Within r2SCAN meta-GGA, an O atom (of a hydroxyl; neighbours Ga at 1.91 Å (which has 4 O), Ga at 2.27 Å (6 O), In at 2.59 Å (6 O); H at 0.994 Å; 0.99 Å from the defect) at an O vacancy holding two H (charge +2; as one H on metal and a hydroxyl; the missing O was bonded to 2 In and 1 Ga; nearest metals Ga at 1.9 Å, In at 2.3 Å, In at 2.4 Å, In at 3.4 Å and Ga at 3.5 Å) in a-InGaO (In:Ga = 1:2) (remark: such values missed their lab check; a learned potential made the glass; includes a lasting rearrangement of the glass) is found to have a C_Q(¹⁷O) of 5.40 MHz and a quadrupolar asymmetry parameter η_Q of 0.51. Substitutional Zr on the La site (Zr_La) in hexagonal La2O3 (charge 0, spin 1/2, about Cs symmetry, nucleus: La with 7 O at 2.37 to 2.78 Å, 3.53 Å from the atom with the most spin, mean of 2 alike) was studied in DD-PBE0 on HSE06 geometries (remark: this charge is never the stable one), where its net spin within the atom's Voronoi cell equals 0.024 electrons. Interstitial Be at the In core of the 90° Shockley partial in InP (F-43m) (Burgers vector 1/6⟨112⟩, line along ⟨110⟩, glide plane (111), core structure: glide set, with the double-period reconstruction, one defect per 16.7 Å of line) was studied in HSE06 on r2SCAN geometries (remark: not checked against measurements), where its thermodynamically stable defect charge state at the core, E_F at 64% of the band gap above the VBM equals 2 e and its ground-state charge of the defect in bulk material away from the dislocation, Fermi level 64% of the gap above the valence band edge equals 2 e. Within r2SCAN+rVV10//rev-vdW-DF2, SiH2Cl2* scission to SiHCl2* + H* over Ni-terminated δ-phase Ni2Si (100) (lattice axes b < a < c) carrying 5.7 preadsorbed CO per nm² (1.05 nm² cell) (remark: the same calculation in rev-vdW-DF2 missed its lab check on clean surfaces' barriers; the layer rearranges into a higher form than its reference, and a lower one may exist; an adsorbed state may be short-lived) is found to have an E_a from the adsorbed reactant of 0.04 eV. The O interstitial neighboring a substitutional Pt impurity (O_i–Pt_Si) in c-Si (in its lowest form at each charge) was studied in r2SCAN meta-GGA, where its lowest principal elastic dipole moment at charge +1 and E_F = E_v (positive sign: defect expands the lattice) equals -0.3 eV, its middle principal elastic dipole moment at charge +1, Fermi level at VBM (sign convention: positive expands the crystal) equals 1.6 eV and its maximum eigenvalue of the elastic dipole tensor P_ij for q = +1 and E_F = E_VBM (positive = expansive) equals 18.5 eV. Within HSE06 hybrid DFT, a Si dangling bond (backed by two Si and one Ge, a centre of the Pb family) near the interface of SiO2 on fully strained Si0.5Ge0.5(001) (a_∥ = a_Si) (0.9 Å into the Si0.5Ge0.5 from interface 1, total charge 0, reaction: Si• + HF → Si-F + H) (remark: one path at one site in one model; the released atom ends up bonded, not free; an end point may not be fully relaxed; the path dips below its end; not checked against measurements) is found to have an E_FS − E_IS of 0.03 eV. Within LAK on r2SCAN geometries, an O atom (bonded to 1 Ga and 2 Zn; 3.68 Å from the defect) at an O vacancy (charge 0; the missing O was bonded to 3 Ga; nearest metals Ga at 1.6 Å, Ga at 1.7 Å, Ga at 2.4 Å, Zn at 3.0 Å and Zn at 3.4 Å) in a-GaZnO (Ga:Zn = 1:1) (remark: such values missed their lab check; a learned potential made the glass) is found to have a C_Q(¹⁷O) of -4.09 MHz. The etch step (*NH)3SiF + HF(g) + HF(g) → (*NH)2SiF2 + *NH2 + HF(g) (HF breaking the Si-N back bond, with a second HF as the proton's relay; NH in place of three of the site's O neighbours) on α-cristobalite SiO2(101) with 4.9 Q3 silanols per nm² (1.63 nm² cell) was studied in r2SCAN+rVV10 (remark: this method missed its lab check on barriers; a higher saddle may lie on the way; the saddle covers only a later part of the step; the saddle covers only part of the step), where its reverse reaction barrier with the products still adsorbed equals 0.38 eV. Within r2SCAN on r2SCAN+rVV10 geometries, a Si atom (bonded to 3 Cl and Si; one of 2 alike) of intact adsorbed Si2Cl6 on clean (10-10)-oriented AlN surface (coverage 1.08 per nm²) (remark: at best metastable, as a reacted form is lower; less sure, as electrons probably drifted into a level that the hole pulls down) is found to have an atoms-in-molecules (AIM) charge on Si with the core vacancy present and its charge counted of 1.30 e and a Bader electrons gained by the adsorbate upon core-hole creation (overestimates the charge transfer) of 0.29. A Zn atom (bonded to 4 O; 2.97 Å from the defect) at an O vacancy holding two H (charge +2; as one H on metal and a hydroxyl; the missing O was bonded to 3 In; nearest metals In at 2.0 Å, In at 2.3 Å, In at 2.7 Å, Zn at 2.8 Å and In at 3.5 Å) in a-InZnO (In:Zn = 5:1) was studied in HSE06 on r2SCAN geometries (remark: such values missed their lab check; a learned potential made the glass), where its ⁶⁷Zn quadrupole coupling C_Q (eQV_zz/h) equals -26.2 MHz. Within PBE0-D3(BJ)//ωB97X-D3(BJ), the gas-phase abstraction Pt(MeCp)(CH3)3 + CF3 → Pt(cyclo[C(CH2)CHCHCHCH])(CH3)3 + CHF3 (remark: the same calculation in ωB97M-V missed its lab check on transition metals' reaction enthalpies) is found to have a ΔH_r(T = 298 K) of -55.2 kJ/mol. Within harmonic transition-state theory on optB88-vdW//rev-vdW-DF2, Si3H8* → SiH3SiH2SiH2* + H* on Si-terminated RhSi(011) (MnP type, b < a < c) with 10.1 F nm⁻² preadsorbed (1.58 nm² cell) (remark: the same calculation in rev-vdW-DF2 missed its lab check on clean surfaces' barriers; the surface itself rearranges; the layer rearranges into a lower form than its reference; the layer has a lower arrangement that the search missed; counts from the reactant's rearranged layer; may include a further rebuilding of the surface; a lower path, on which other bonds change too, may exist; the barrier may be too low, as DFT didn't follow the whole path; DFT didn't follow the whole path) is found to have a decadic logarithm of the forward rate coefficient in s⁻¹ at 200 °C of 9.3, a decadic logarithm of the forward rate coefficient in s⁻¹ at 300 °C of 9.9 and a decadic logarithm of the forward rate coefficient in s⁻¹ at 400 °C of 10.3.